DFT results

1. trigonal MgCd₂HgS₄ (P3m1, No. 156): GGA-PBEsol energy of formation -0.70 eV/atom
2. tetragonal Ni₄Re (I4/m, No. 87): GGA-PBEsol energy of formation -0.08 eV/atom
3. cubic Ti₆ZnGa (Pm3̄, No. 200): SOGGA energy of formation -0.26 eV/atom
4. TiRu3 (Imm2): RPA@r²SCAN energy of formation -0.21 eV/atom